Calculated properties

Within GGA-PBEsol, Ga substituting for Al (3-fold site) in Ba3Al5 (space group P63/mmc) (1 in 20) is found to have a density of states within about 0.4 eV of the Fermi energy of 0.495 states/eV per atom.
MgLa2Zn4Si3 (space group P-4m2) was studied in vdW-DF2, where its density of states within about 0.4 eV of the Fermi energy equals 0.344 states/eV per atom.
A substitutional Cu atom in alpha-elemental chromium (1 out of 32) was studied in LDA, where its density of states within about 0.4 eV of the Fermi energy equals 0.816 states/eV per atom.
A neutral vacant Cu site in Y2Ni4CuP3 (space group P-4m2) (calculated in a cell of 40 atoms) was studied in GGA-PBEsol, where its density of states within about 0.4 eV of the Fermi energy equals 0.517 states/eV per atom.
Ta2NbCN2 (space group P3m1) was studied in MS0, where its density of states within about 0.4 eV of the Fermi energy equals 0.400 states/eV per atom.
Mg on the Ag site (site 3 of 3) in PdNi2Ag3In9 (space group P3m1) (1 out of 9) was studied in HSE, where its density of states within about 0.4 eV of the Fermi energy equals 0.251 states/eV per atom.
A neutral Mg-on-Pd antisite (site 5 of 5) in Mg3Pd12Al (space group P4/mmm) (calculated in a cell of 32 atoms) was studied in r²SCAN, where its density of states within about 0.4 eV of the Fermi energy equals 0.673 states/eV per atom.
MgCuP (space group P6_3/mmc) was studied in WC+SOC, where its density of states within about 0.4 eV of the Fermi energy equals 0.122 states/eV per atom.
Ir on the Fe site (3-fold site) in Fe2SnBiO6 (space group R3) (1 out of 8) was studied in HSE (remark: not the ground state; doubtful: the cells may be in different spin or electronic states, so their differences needn't come from the stated change), where its density of states within about 0.4 eV of the Fermi energy equals 0.093 states/eV per atom and its spin polarisation in the vicinity of the Fermi level equals -100 %.
Hf on the Sc site in MgScRhIn3 (space group Pmma) (1 out of 4) was studied in MS-B86bl, where its density of states within about 0.4 eV of the Fermi energy equals 0.323 states/eV per atom.
Within r²SCAN, Ga on the Au site in AuCu (space group Pmma) (1 out of 16) is found to have a density of states within about 0.4 eV of the Fermi energy of 0.283 states/eV per atom.
In5GeSe3S (space group Cm) was studied in r²SCAN, where its density of states within about 0.4 eV of the Fermi energy equals 0.252 states/eV per atom.
TaTcIrAl (space group F-43m) was studied in HSE, where its density of states within about 0.4 eV of the Fermi energy equals 0.014 states/eV per atom.
Within HSE, Cl substituting for O in Ca4PtBiO (space group I4mm) (1 in 5) is found to have a density of states within about 0.4 eV of the Fermi energy of 0.279 states/eV per atom.
Within HSE, In substituting for Si (4-fold site) in Ca2Rh4AlSi3 (space group C222) (1 in 9) is found to have a density of states within about 0.4 eV of the Fermi energy of 0.324 states/eV per atom.
FeCoSi (space group Pnma) was studied in LDA, where its density of states within about 0.4 eV of the Fermi energy equals 1.256 states/eV per atom, its spin polarisation in the vicinity of the Fermi level equals -16.58 % and its largest local magnetic moment (spin contribution) equals 0.626 μ_B.